Compound, Symmetry, Functional, Average longitudinal optical (LO) phonon energy [meV]
hexagonal Mo2S3Se, "P-6m2, No. 187", r2SCAN+rVV10 and r2SCAN, 41